DFT results

Task: estimate the DFT (LDA) result for Zn4SSe3 in P3m1, No. 156 (at 4.5 GPa).
Answer: calculated lowest direct band-gap energy E_dir 1.344 eV

Q: What does DD-r2SCANH give for HZO (HfZrO4) in Pmn2_1, No. 31?
A: The calculated lowest direct band-gap energy E_dir is 5.174 eV.

Task: estimate the MS2 result for MgAs2O6 in P-31m, No. 162.
Answer: calculated lowest direct band-gap energy E_dir 3.843 eV

Task: estimate the DD-r2SCANH result for CsScTe2 in P6_3/mmc, No. 194.
Answer: calculated lowest direct band-gap energy E_dir 2.431 eV